Calculated properties

compound	space group	system	method	result
tetragonal AuGeLaZn2	I4mm	(1 0 0) facet, thickness t = 8.5 Å	GGA-PBEsol	work function Φ 3.60 eV
tetragonal Ni2Si2Zr	I4/mmm	Pd incorporated on the Ni sublattice (PdNi), on 1 of 10 sublattice sites	r²SCAN	substitution energy 0.27 eV
Ca3Au2Zn9	C2/m	neutral Ca vacancy (next to 2 Au and 14 Zn), 28-atom cell	HSE	electronic DOS in a window of about ±0.4 eV centered on the Fermi energy 0.331 states/eV per atom
monoclinic CrTiV4	C2/m	(0 1 0) facet, thickness t = 10.4 Å	r2SCAN+rVV10	electronic DOS in a window of about ±0.2 eV centered on the Fermi energy 1.320 states/eV per atom